Simulation summary

compound & symmetry & system & theory & remark & result & lab value \\
\hline
CaS3 & Aea2 & - & GGA-PBEsol & without LO-TO splitting & highest-frequency Γ mode without LO–TO splitting 479 cm⁻¹ & - \\
CdCuOS & P4/nmm & +1.5% biaxial strain in the (100) plane & TM & - & calculated band gap 0.00 eV & - \\
Pd2NiSn4 & R-3m & - & GGA-PBEsol & - & mean density of states in a window of roughly ±0.2 eV centred on E_F 0.373 states/eV per atom; arithmetic mean of the Voigt and Reuss shear moduli 37.37 GPa; VRH-averaged elastic modulus E 100.6 GPa; C11 146.9 GPa; C12 97.18 GPa; C13 77.55 GPa & - \\
WPd3In2 & P4/mmm & - & HSE & - & bulk modulus K 168 GPa & - \\
SnSi6C & P-42m & -2.4% biaxial strain in the (001) plane & HSE & - & strain-induced change in total energy 13.33 meV atom⁻¹; direction-averaged in-plane stress σ_ip (positive for tension) -4.993 GPa & - \\
AgCuMn2O4 & P-6m2 & - & optB86b-vdW & not the ground state & net magnetic moment μ 1.00 μB per atom & - \\
Nb3Al & P4/mmm & - & PET-OMat-S (machine-learned potential) & - & max. Γ phonon freq. (computed cell) 291.5 cm⁻¹ & - \\
RbLi2ScSb2 & P-3m1 & - & DFT-LDA & - & minimum optical phonon frequency ω_min at the Γ point (imaginary modes negative) 67.97 cm⁻¹ & - \\
TaSbO5 & P4/n & - & r²SCAN+D3(BJ)-ATM & - & conduction-band effective mass 0.55 mₑ & - \\
In5As2Sb3 & I-4m2 & - & GGA-PBEsol & - & calculated band gap 0.00 eV & InAs0.4Sb0.6 (alloy, F-43m): optical gap = 0.1 eV (298 K, approximate composition of gap minimum; may be raised by Moss-Burstein shift, optical absorption) \\
orthorhombic NiGe & - & -3% biaxial strain in the (001) plane & GGA-PBEsol & - & mean density of states in a window of roughly ±0.2 eV centred on E_F 0.351 states/eV per atom; direction-averaged in-plane stress σ_ip (positive for tension) -7.244 GPa & - \\
Cs2K2Mg4SbAs3 & I4mm & - & r²SCAN & - & mean atomic volume 30.9 Å³ per atom & - \\
La3YPSbBi2 & Pm & - & r²SCAN+D3(BJ) & - & calculated band gap 0.00 eV & - \\
InGa5B2Sb8 & R3m & - & DFT-LDA & doubtful: it includes the strain energy of another functional's geometry & enthalpy of formation 0.14 eV atom⁻¹ & - \\
Al3PAsSb & C222_1 & - & r²SCAN & - & enthalpy of formation -0.52 eV atom⁻¹ & - \\
Rb2AgAsF6 & Fm-3m & - & DFT-LDA & doubtful: it includes the strain energy of another functional's geometry & enthalpy of formation -2.28 eV atom⁻¹ & - \\
B3PAsSb & P3m1 & - & GGA-PBEsol & without LO-TO splitting & highest-frequency Γ mode without LO–TO splitting 775 cm⁻¹ & - \\
ZrAl2Si2 & P-3m1 & - & r²SCAN & - & bulk resistivity × MFP, c direction 118.3 10⁻¹⁶ Ω m² & - \\
Cs2MoOF5 & I4mm & - & GGA-PBEsol & without LO-TO splitting & highest-frequency Γ mode without LO–TO splitting 936 cm⁻¹ & - \\
Ca2Pb & Fm-3m & - & GGA-PBEsol & - & minimum optical phonon frequency ω_min at the Γ point (imaginary modes negative) 127.3 cm⁻¹; average lattice thermal conductivity at 300 K 3.768 W/(m K); mean κ_lat of the monoisotopic crystal at T = 300 K 3.810 W/(m K) & - \\
Zn2AlGa3O8 & R-3m & - & HSE06+BSE & - & n at 589 nm including e–h interaction 1.974 & - \\
In3Ga2Sb5 & I-4m2 & - & PET-OMAD-S (machine-learned potential) & - & arithmetic mean of the Voigt and Reuss shear moduli 22.42 GPa; VRH-averaged elastic modulus E 57.53 GPa; C11 78.70 GPa; C12 20.35 GPa; C13 34.32 GPa; C33 63.01 GPa & - \\
MnCo2AuN & P4/mmm & on the lattice of MnCo2CuN & r²SCAN & - & mean density of states in a window of roughly ±0.2 eV centred on E_F 0.485 states/eV per atom; DOS spin polarization near E_F -53.21 %; maximum local spin moment 3.239 μ_B & - \\
LaFeCo2 & R-3m & - & HSE & - & minimum optical phonon frequency ω_min at the Γ point (imaginary modes negative) 63.71 cm⁻¹ & - \\